Computed values

ωB97M-V//PBE0-D3(BJ) run on gas-phase reaction SiH2Br2 + H2O → SiHBr2(OH) + H2 (remark: not checked against measurements; the barrier from the reactants' complex may be much higher) finished: HTS − ΣH(separated reactants) at 298 K, one step = 133.2 kJ/mol, Gibbs free energy of activation at 298 K and 1 bar (one step, relative to separated reactants) = 176 kJ/mol, Gibbs free energy of activation at 500 K and 1 bar (one step, relative to separated reactants) = 205 kJ/mol, Gibbs free energy of activation at 700 K and 1 bar (one step, relative to separated reactants) = 235 kJ/mol
DFT (LDA) run on polar o-HfO2 with 12.5% of the cations replaced by Sc and 3.12% of the O sites left vacant as compensation, zero pressure, one Hf28Sc4O62 SQS (remark: not checked against measurements) finished: cell length a = 5.154 Å, b-axis lattice constant = 4.986 Å, c-axis lattice parameter = 5.008 Å
transition-state theory on optB88-vdW//r²SCAN+rVV10 (no better than guessing on published processes) run on amorphous WO3 with 4.1 OH per nm² (a model of tungsten's native oxide) versus amorphous SiO2 with 4.1 OH per nm², initial uptake of Hf(NO3)4 with no inhibitor, precursor at 10 Pa (remark: r2SCAN+rVV10 missed its lab check on sticking probabilities; first steps on ideal surfaces, not a film's selectivity; one patch of a glass that a learned potential made; the limits are for a further step that takes 1 s or no time; the slab has a lower form; this approach missed its lab check on selectivity; uptake on oxidised W may be too high) finished: lower-bound log₁₀ uptake-rate ratio, oxidised W/SiO2, at 150 °C = 0.0, log10 of the oxidized-W/SiO2 uptake rate ratio, upper limit, at 150 °C = 1.5
HSE06 ΔSCF on r²SCAN+rVV10 geometries run on hydroxylated α-Al2O3(0001), with 15.3 bridging OH per nm², O atom (in a molecule with no bond to the surface; bonded to H and C; accepting 2 H bonds from O, donating an H bond to O) of intact adsorbed EtOH, coverage 0.73 per nm² (remark: not checked against measurements) finished: core-level O 1s binding-energy shift (relative to O bonded to H and C in gaseous EtOH) = -2.02 eV